First-principles data

A surface Ga atom (bonded to 4 O, and to C of the adsorbate; 0.3 Å above the adsorbate-free surface's top heavy atom) beside reacted hexafluorobutadiene (split into F (on Ga) and C4F5 (on Ga and O)) on bare β-Ga2O3(010) (coverage 0.73 per nm²) was studied in r2SCAN ΔSCF on r2SCAN+rVV10 geometries (remark: its lab check passed, but had no case like this; the surface is metastable, as it has a lower form; its calibration, in a metal, may not carry over; other products may be lower), where its binding energy Eb of the gallium 2p3/2 level with respect to the vacuum level of the surface without adsorbates (calibrated to one measured line) equals 1123.52 eV.
A surface Ga atom (bonded to 3 N, and to C of the adsorbate; 0.1 Å above the adsorbate-free surface's top heavy atom; one of 2 alike) beside reacted AlEt3 (split into C2H5Al (on Ga and N) and 2 × C2H5 (on Ga)) on clean GaN(10-10) (coverage = 1.01/nm2) was studied in HSE06 ΔSCF on r2SCAN+rVV10 geometries (remark: its lab check passed, but had no case like this; its calibration, in a metal, may not carry over; other products may be lower), where its binding energy Eb of the gallium 2p3/2 level with respect to the vacuum level of the surface without adsorbates (calibrated to one measured line) equals 1121.49 eV.